{"compound": "junction between Si and SiGe (Ge fraction 0.9375) on a (001) Si substrate", "method": "HSE06+SOC", "conduction-band offset (second layer minus the first layer) [eV]": 0.359, "valence-band offset (first layer minus the second layer) [eV]": -0.983, "calculated band gap Eg of the first layer [eV]": 1.12, "calculated band gap Eg of the second layer [eV]": 0.498}
{"compound": "GaAs/In0.1875Al0.3125Ga0.5As on GaAs(110)", "method": "HSE06+SOC", "conduction-band offset (second layer minus the first layer) [eV]": 0.187, "valence-band offset (first layer minus the second layer) [eV]": 0.0736, "calculated band gap Eg of the first layer [eV]": 1.30, "calculated band gap Eg of the second layer [eV]": 1.56}